Calculated properties

Al1 Co1 Fe2(110) surface in P4/mmm, #123, thickness t = 3.8 Å by DFT (PBEsol) → near-Fermi-level density of states (DOS, window half-width ≈ 0.2 eV) 0.900 states/eV per atom, degree of spin polarisation around E_F -58.92 %, largest local magnetic moment (spin contribution) 2.435 μB
δ-tungsten mononitride(11-20) surface, thickness t = 10.0 Å by optB86b-vdW (remark: doubtful: it includes the strain energy of another functional's geometry) → surface energy per unit area 2.19 J/m²